Computed values

When neutral Hf on the Ti site in a sheet of Hf2S6Ti (36-atom simulation cell, with respect to the elemental phases) is calculated with PET-OMat-S (machine-learned potential), the formation enthalpy is -0.94 eV. We ran PBEsol+D3(BJ) on a neutral Se vacancy defect (site 5 of 6) in Cd4MgSe6Zn (#8) (36-atom simulation cell, with respect to the elemental phases) (remark: doubtful: it includes the strain energy of another functional's geometry) and found that its formation enthalpy is 2.87 eV. When neutral Li on the Mn site in LiMnNbO4 (#95) (28-atom simulation cell, with respect to the elemental phases) is calculated with r2SCAN (remark: doubtful: it includes the strain energy of another functional's geometry), the formation enthalpy is -0.06 eV. We ran PET-OMAD-S (machine-learned potential) on a neutral Ge vacancy (next to 1 C) in Ge2SiC (P3m1) (32-atom cell, from the pure elements) and found that its formation enthalpy is 0.11 eV. When a neutral N vacancy defect (site 1 of 2) in hexagonal NV2 (N-rich environment, 27 atoms per supercell) is calculated with MACE-MPA-0 (machine-learned potential), the formation enthalpy is 3.19 eV. When a neutral Al vacancy defect (site 1 of 3) in ordered Al1.5Ga0.5O3 (#8) (30-atom simulation cell, with respect to the elemental phases) is calculated with r²SCAN+D3(BJ)-ATM (remark: doubtful: it includes the strain energy of another functional's geometry), the formation enthalpy is 13.35 eV. When a neutral As vacancy (site 5 of 6) in GaAlAs2 (P3m1) (36-atom cell, from the pure elements) is calculated with r²SCAN+D3(BJ) (remark: doubtful: it includes the strain energy of another functional's geometry), the formation enthalpy is 3.88 eV. We ran revTPSS on a neutral S vacancy defect (site 2 of 2) in ordered CdS0.4Se0.2Te0.4 (#8) (30-atom simulation cell, with respect to the elemental phases) (remark: doubtful: it includes the strain energy of another functional's geometry) and found that its formation enthalpy is 2.52 eV.